First-principles data

rhombohedral Ba₂NiIr [#160]; r2SCAN+rVV10; free-carrier plasma energy without interband screening: 2.20 eV; lowest bare plasma energy over all polarisations: 1.50 eV; ħω of the lowest plasmon: 7.47 eV; solar absorptance at zero transmittance: 54 %; visible transmittance T_vis at a film thickness of 10 nm: 36 %; hyperbolic spectral bandwidth Δ(ħω): 0.00 eV
B2 ScIr [#221]; r²SCAN; incompressibility: 181 GPa
monoclinic Na₂Ag₂PuSe₄ [#12]; r²SCAN; average QTAIM atomic volume of Na: 10.4 Å3; average QTAIM atomic volume of Ag: 20.6 Å3; average QTAIM atomic volume of Pu: 19.9 Å3; average QTAIM atomic volume of Se: 34.2 Å3
BaLaCuCoO5 [P4mm]; r2SCAN+U; average volume per atom: 13.4 Å³/atom
LaCr2C2 [I4/mmm]; r²SCAN; optical absorption per unit volume of a small spherical particle in water between 400 and 700 nm: 19 μm²/μm³; optical absorption per unit volume of a small spherical particle in water between 700 and 1350 nm: 5.0 μm²/μm³
Cd2Pd3O8 [R-3m]; r2SCAN shifted to the HSE06 gap; n_o(589 nm): 2.82; real part of the refractive index for E ∥ c at 589 nm: 2.65
Eu2Co2GeC [Immm]; r²SCAN; formation enthalpy: -0.31 eV per atom
tetragonal La₂Ni₃PdGe₄ [#115]; r²SCAN; interband ε_2 at 3 eV: 11; interband ε_2 at 5 eV: 8.7
orthorhombic Sr₂Rh₂Al [#71]; r²SCAN; resistivity–mean free path product along the worst axis: 27.0 ×10⁻¹⁶ Ω m²
LiSrSmS3 [C2/m]; r²SCAN; formation enthalpy: -2.21 eV per atom
orthorhombic SrCaGa₃ [#63]; r²SCAN; interband ε_2 at 3 eV: 9.3; interband ε_2 at 5 eV: 6.3
tetragonal CsCrF₃ [#140]; r2SCAN+U; ΔE_hull: 41 meV per atom; mass density: 4.76 g/cm3